1. ScNbO4 (P21), neutral O interstitial, 24-atom cell, from the pure elements: DFT-r2SCAN (remark: doubtful: it includes the strain energy of another functional's geometry) defect formation enthalpy ΔH_f 0.24 eV
2. ZrTa4C5 (C2/m), V_C^0 (next to 6 Ta), relative to the pure elements, supercell of 30 atoms: MACE-MPA-0 (machine-learned potential) defect formation enthalpy ΔH_f 0.68 eV
3. CaSi2 (P4332), neutral Ca vacancy, 24-atom cell, Si-rich: SevenNet-0 (machine-learned potential) defect formation enthalpy ΔH_f 0.63 eV
4. Pd2Si (P31m), neutral Si vacancy (site 2 of 2), 27-atom cell, Pd-rich: DFT-PBE defect formation enthalpy ΔH_f 0.55 eV
5. Ga2AlAs2P (I-4m2), V_Ga^0, relative to the pure elements, supercell of 30 atoms: MACE-MPA-0 (machine-learned potential) defect formation enthalpy ΔH_f 2.94 eV
6. InGaAl2O6 (R3), V_In^0, relative to the pure elements, supercell of 40 atoms: DFT-r2SCAN (remark: doubtful: it includes the strain energy of another functional's geometry) defect formation enthalpy ΔH_f 8.51 eV
7. AuCuSnBi (P3m1), V_Au^0, relative to the pure elements, supercell of 36 atoms: DFT-r2SCAN (remark: doubtful: it includes the strain energy of another functional's geometry) defect formation enthalpy ΔH_f 0.89 eV
8. cubic palladium diselenide, Se_Pd^0, supercell size: 24 atoms, chemical potential limit: Se-rich: PET-OMat-S (machine-learned potential) defect formation enthalpy ΔH_f 1.18 eV